Calculated properties

| crystal | case | functional | remark | dissociation energy at 0 K [eV] |
|---|---|---|---|---|
| gas-phase dissociation CH2NHMe → CH2=NH + CH3 | parent molecule: methylaminomethyl radical | r2SCAN-D4//ωB97X-D3(BJ) | not checked against measurements | 0.90 |
| the gas-phase dissociation RuH2(PF3)2 → RuH(PF3)2 + H | - | r2SCAN-D4//ωB97X-D3(BJ) | not checked against measurements | 2.87 |
| gas-phase dissociation SnCpMe3 → SnMe3 + Cp | - | PBE0-D3(BJ)//ωB97X-D3(BJ) | not checked against measurements | 2.40 |
| reaction OsBr<sub>4</sub>(g) → OsBr<sub>3</sub>(g) + Br(g) | - | B2GP-PLYP-D3(BJ)//ωB97X-D3(BJ) | not checked against measurements; a ground state's spin is unsure | 2.82 |